When Ag on the Mg site (Ag_Mg) in MgLaCuZn (space group F-43m) (1 in 8) is calculated with optB88-vdW, the density of states within about 0.4 eV of the Fermi energy is 0.521 states/eV per atom. We ran rev-vdW-DF2+U on Ti4AlN3 MAX phase and found that its calculated occupied-unoccupied gap is 0.000 eV. We ran r²SCAN on Au3In3S3Te2Se (space group Cm) and found that its maximum zone-centre vibrational frequency of the computational cell is 224.3 cm^-1, its VRH Poisson's ratio is 0.383, its aggregate compressional wave velocity V_P is 2.660 km/s, its shear sound speed (polycrystalline) is 1.157 km/s and its θ_D from elastic constants is 126.8 K. We ran r²SCAN on Ti substituting for Sb in KB2SbO6 (space group R-3) (1 in 4) and found that its net spin magnetic moment per cell is 1 Bohr magnetons and its max. atomic spin moment m_s is 0.091 Bohr magnetons. When Sr5Ga2(001) (space group C2/c) (4.0 Å film) is calculated with r²SCAN, the mean nearest-neighbor separation is 3.198 Å, the distance between the top and bottom atomic planes of the slab is 3.712 Å and the closest atom–atom distance is 3.160 Å. When AuAg5Zn6(100) (space group C2/m) (20.3 Å film) is calculated with r²SCAN (remark: doubtful: the k-mesh, or the interpolation on it, may be too coarse), the WF is 4.7 eV. When HfZrCl4 (space group Pm) is calculated with rVV10, the calculated bandgap is 0.7 eV. We ran PET-OMat-S (machine-learned potential) on a neutral N vacancy in TiV2N (space group P4/nmm) (32-atom cell, from the pure elements) and found that its formation enthalpy is 3.5 eV. We ran optB88-vdW on Sc3HfSn2C2(11-20) (space group P3m1) (6.7 Å film) and found that its WF is 2.8 eV. When the (110) surface of MgNbCo2 (space group Fm-3m) (8.4 Å film) is calculated with r²SCAN, the total magnetic moment per atom is 0.4 μB/atom. We ran HSE on Fe2Pt3Ni3 (space group F222) and found that its max. atomic spin moment m_s is 3.647 Bohr magnetons. We ran HSE on Ti3Co2Al3(10-10) (space group P-62m) (5.8 Å film) and found that its WF is 4.2 eV.